As measured, Cu0.8Au0.2 (alloy) has a mean surface energy of 1.16 J/m² (1123 K). EAM (force field) gives the AuCu4 (1 1 0) surface [I4/mmm] (3.8 Å film) a γ_surf of 1.4 J/m².

evGW0@r2SCAN predicts that Ga_In^× (site 1 of 2) in ordered Sc0.375In0.375Ga0.25N [C2/m] (48-atom cell) has a calculated largest spacing between adjacent energy levels near the Fermi level of 2.240 eV and a calculated electronic gap between occupied and empty levels of 2.240 eV.

HSE06 gives the (100) surface of La2Sb [P4/nmm] (9.2 Å film) an electronic DOS in a window of about ±0.2 eV centered on the Fermi energy of 0.923 states/eV per atom.

r2SCAN+D3(BJ) predicts that the ordered Mg0.6Zn0.4 (1 0 0) surface [Immm] (8.8 Å film) (remark: doubtful) has an electronic DOS in a window of about ±0.2 eV centered on the Fermi energy of 0.435 states/eV per atom.

mBEEF gives the Pd2Cu2Sn (1 1 0) surface [C2/m] (10.1 Å film) (remark: doubtful) an electronic DOS in a window of about ±0.2 eV centered on the Fermi energy of 0.405 states/eV per atom.

r²SCAN gives Bi_W in ZnWN2 [P63mc] (1 in 8) an a-axis length of 2.982 angstrom, a c of 11.47 angstrom, an average nearest-neighbor distance at the 6-coordinate dopant site of 2.306 angstrom and a relative change in volume per atom of 4.017 %.

PET-OMat-S (machine-learned potential) gives Rh4Ni3PtGe4 [P-43m] an enthalpy of formation of -0.3 eV/atom.

PET-OMat-S (machine-learned potential) gives BaIn2Te4 [P4/nbm] a C44 of 9.04 GPa, a Poisson's ratio (Voigt–Reuss–Hill average) of 0.271, a longitudinal sound velocity v_l (polycrystalline) of 2.444 km s⁻¹, a polycrystalline transverse sound velocity of 1.370 km s⁻¹ and a Debye characteristic temperature from elastic data of 133.3 K.

r²SCAN gives the CsAgS3 (1 1 0) surface [C2/c] (10.3 Å film) (remark: doubtful: a label or description may not fit the structure that was computed) a γ_surf of 0.2 J/m².

r²SCAN predicts that Se_i^× in K2B2Se7 [P-1] (44-atom cell, from the pure elements) has a defect formation enthalpy ΔH_f of 1.0 eV.

PBEsol gives the NaPbIrH6 (1 1 0) surface [F-43m] (7.8 Å film) a valence band maximum below the vacuum level of 4.7 eV.

BEEF-vdW predicts that a neutral Ni-on-V antisite in VNiGa [I4mm] (27-atom cell) has an electronic DOS in a window of about ±0.4 eV centered on the Fermi energy of 0.830 states/eV per atom.

r²SCAN predicts that a neutral C interstitial in MnCo5Al4 [P4/mmm] (40-atom cell) (remark: doubtful) has an electronic DOS in a window of about ±0.4 eV centered on the Fermi energy of 0.324 states/eV per atom, a near-E_F spin polarization of 32.63 %, a total spin moment m_s of the cell of 20.14 μB and a max. atomic spin moment m_s of 3.461 μB.

PBEsol gives Ni_Cu in MgCu2In [P63/mmc] (1 in 12) an electronic DOS in a window of about ±0.4 eV centered on the Fermi energy of 0.310 states/eV per atom.

PET-OMAD-S (machine-learned potential) predicts that Mg2Lu Laves phase has a bulk elastic modulus of 47 GPa.

r²SCAN predicts that the (110) surface of Ta5Cu [C2/m] (12.8 Å film) has an electronic DOS in a window of about ±0.2 eV centered on the Fermi energy of 0.887 states/eV per atom.